Simulation summary

According to r²SCAN, SnCd3S4 (I-42m) has a formation enthalpy of -0.60 eV/atom.
At the r²SCAN level, LaAuIn (#62) shows a formation enthalpy of -0.83 eV/atom.
At the MACE-MPA-0 (machine-learned potential) level, Fe$_{6}$GaAl (#123) shows a formation enthalpy of -0.13 eV/atom.
According to r2SCAN+rVV10, V$_{4}$NiPd$_{2}$ (#65) has a formation enthalpy of -0.06 eV/atom.